We ran r2SCAN+rVV10 on Ba6HORb2Sb5 (I4/mcm) and found that its 4p orbital population per Rb atom (occupied states) is 6.0, its occupied Rb 4p band centre relative to the VBM is -11.93 eV, its 5p orbital population per Ba atom (occupied states) is 5.9, its occupied Ba 5p band centre relative to the VBM is -13.43 eV, its 5s orbital population per Sb atom (occupied states) is 1.8 and its occupied Sb 5s band centre relative to the VBM is -8.19 eV.